Simulation summary

With r2SCAN with semicore states, we obtain for an O atom (bonded to 2 In and 2 Ga at 1.86 to 2.33 Å) in amorphous 3:1:1 indium-gallium-zinc oxide (defect-free, quenched sample 5) (remark: such values missed their lab check; a learned potential made the glass) a quadrupole coupling C_Q of ¹⁷O of -3.02 MHz.
Calculations on an O atom (bonded to 2 Ga and 1 Zn; 2.71 Å from the defect) at interstitial H (charge +1; as a hydroxyl; nearest metals Ga at 2.3 Å, Ga at 2.4 Å, Ga at 2.6 Å, Ga at 3.3 Å and Ga at 3.3 Å) in non-crystalline Ga-Zn oxide of metal composition Ga:Zn = 2:1 with LAK on r2SCAN geometries (remark: such values missed their lab check; a learned potential made the glass; the sign means little, as η is near 1) yield a quadrupole coupling C_Q of ¹⁷O of -3.87 MHz.
With LAK on r2SCAN geometries, we obtain for an O atom (bonded to 2 In and 2 Zn; 2.84 Å from the defect) at an O vacancy holding one H (charge +1; as H on metal; the missing O was bonded to 3 In and 1 Zn; nearest metals In at 2.1 Å, Zn at 2.4 Å, In at 2.6 Å, In at 2.7 Å and In at 3.0 Å) in non-crystalline In-Zn oxide of metal composition In:Zn = 2:1 (remark: such values missed their lab check; a learned potential made the glass; includes a lasting rearrangement of the glass) a quadrupole coupling C_Q of ¹⁷O of -1.82 MHz.
With LAK on r2SCAN geometries, we obtain for an O atom (bonded to 1 In, 1 Ga and 2 Zn; 2.90 Å from the defect) at an O vacancy holding one H (charge -1; as H on metal; the missing O was bonded to 1 In and 2 Zn; nearest metals Zn at 1.8 Å, In at 1.9 Å, Zn at 1.9 Å, In at 3.1 Å and Ga at 3.5 Å) in amorphous In-Ga-Zn oxide (In:Ga:Zn = 3:1:2) (remark: such values missed their lab check; a learned potential made the glass; it may ionize in a larger cell; metals trap two of the electrons, and in HSE06 such forms are almost never as stable as charge +1; the sign means little, as η is near 1) a quadrupole coupling C_Q of ¹⁷O of -2.33 MHz.
With HSE06 on r2SCAN geometries, we obtain for an O atom (bonded to 3 In and 1 Zn; 2.87 Å from the defect) at an O vacancy holding one H (charge +1; as H on metal; the missing O was bonded to 3 In and 1 Zn; nearest metals Zn at 1.8 Å, In at 2.2 Å, In at 2.3 Å, In at 2.8 Å and In at 2.9 Å) in non-crystalline In-Zn oxide of metal composition In:Zn = 1:1 (remark: such values missed their lab check; a learned potential made the glass) a quadrupole coupling C_Q of ¹⁷O of 1.21 MHz.
Calculations on an O atom (bonded to 1 In, 1 Ga and 2 Zn; to 1 Ga and 2 Zn without the defect; 3.84 Å from the defect) at an O vacancy (charge +2; the missing O was bonded to 1 Ga and 3 Zn; nearest metals Zn at 1.7 Å, Ga at 2.3 Å, Ga at 2.6 Å, Zn at 2.8 Å and Zn at 2.8 Å) in amorphous 1:3:6 indium-gallium-zinc oxide with DFT (r2SCAN) (remark: such values missed their lab check; a learned potential made the glass; includes a lasting rearrangement of the glass) yield a quadrupole coupling C_Q of ¹⁷O of 2.04 MHz and a field-gradient asymmetry η of 0.35.
With LAK on r2SCAN geometries, we obtain for an O atom (bonded to 2 In and 2 Zn; 3.77 Å from the defect) at interstitial H (charge -1; as a hydroxyl; nearest metals Zn at 2.3 Å, Zn at 2.4 Å, Zn at 2.5 Å, In at 2.9 Å and Zn at 2.9 Å) in amorphous 5:1:6 indium-gallium-zinc oxide (remark: such values missed their lab check; a learned potential made the glass; it may ionize in a larger cell; metals trap two of the electrons, and in HSE06 such forms are almost never as stable as charge +1; includes a lasting rearrangement of the glass) a quadrupole coupling C_Q of ¹⁷O of 3.52 MHz.
With LAK on r2SCAN geometries, we obtain for an O atom (bonded to 1 In and 2 Ga at 1.86 to 2.11 Å) in amorphous 1:4:1 indium-gallium-zinc oxide (defect-free, quenched sample 6) (remark: such values missed their lab check; a learned potential made the glass) a quadrupole coupling C_Q of ¹⁷O of 5.39 MHz.